Computed values

formula; case; functional; remark; result
dissociation of adsorbed NH₃ into adsorbed NH₂ and H on O-precovered Mo(110) (10.7 O atoms per nm²); A = 1.12 nm²; rev-vdW-DF2; "the layer has a lower arrangement that the search missed; the barrier may be too high, as the path starts above the reactants' lowest state"; "N-H bond length in the transition state (breaking bond) 1.40 angstrom; imaginary frequency of the transition state (magnitude, rigid slab) 1283 cm⁻¹; net adsorbate charge at the transition state from Bader analysis -0.20 e; ZPE correction to Ea,fwd -0.16 eV"
the reaction Ta(NH2)Cl4* → Ta(HCl)(NH)Cl3* on N-terminated ε-TaN(10-11); -; rev-vdW-DF2; the barrier may be far too high, as the path may not begin at the reactant's lowest pose; "N-H bond length in the transition state (breaking bond) 1.51 angstrom; Cl–H distance in the transition state, forming bond 1.45 angstrom; imaginary frequency of the transition state (magnitude, rigid slab) 552 cm⁻¹; net adsorbate charge at the transition state from Bader analysis -1.08 e; ZPE correction to Ea,fwd -0.17 eV"
N₂H₄* + I* → NH₂NH* + HI* step on the (100) surface of TiN with mixed N/Ti termination; -; rev-vdW-DF2; -; "N-H bond length in the transition state (breaking bond) 3.22 angstrom; H–I distance in the transition state, forming bond 1.65 angstrom; imaginary frequency of the transition state (magnitude, rigid slab) 82 cm⁻¹; net adsorbate charge at the transition state from Bader analysis -0.59 e; ZPE correction to Ea,fwd -0.23 eV"
dissociation of adsorbed NH₂ into adsorbed NH and H on Ru(0001); -; rev-vdW-DF2; -; "N-H bond length in the transition state (breaking bond) 1.36 angstrom; imaginary frequency of the transition state (magnitude, rigid slab) 1098 cm⁻¹; net adsorbate charge at the transition state from Bader analysis -0.49 e; ZPE correction to Ea,fwd -0.17 eV"
formation of MoO₂NBr* and H* from MoO₂(NH)Br* on the Mo/N-terminated β-Mo₂N(001) slab; -; rev-vdW-DF2; -; "N-H bond length in the transition state (breaking bond) 1.50 angstrom; imaginary frequency of the transition state (magnitude, rigid slab) 1390 cm⁻¹; net adsorbate charge at the transition state from Bader analysis -1.94 e; ZPE correction to Ea,fwd -0.18 eV"
Hf(NH)_ad → HfN_ad + H_ad on the (100) facet of HfN terminated by both Hf and N; -; rev-vdW-DF2; "the program warned about an electronic state; the barrier may be too low, as DFT didn't follow the whole path"; "N-H bond length in the transition state (breaking bond) 1.45 angstrom; imaginary frequency of the transition state (magnitude, rigid slab) 1326 cm⁻¹; net adsorbate charge at the transition state from Bader analysis -0.41 e; ZPE correction to Ea,fwd -0.10 eV"